Computed values

crystal & symmetry & system & functional & interatomic distance d_Si–O from the defect Si, averaged over 3 adjacent O atoms [Å] & smallest bond length r(F–Hf) at the defect centre [Å] \\
\hline
HfO$_2$ & Pca2$_1$ & defect pair of silicon at the hafnium position and fluorine at the oxygen position, charge state +1, 3-fold coordinated O site, C1 symmetry & RPBE at r²SCAN's lattice & 1.638 & 2.081 \\